[LDA] (1 0 0)-oriented MgYSn2 surface (I4/mmm, #139), 9.0 Å slab (remark: doubtful: it includes the strain energy of another functional's geometry): specific surface energy = 0.9 J/m2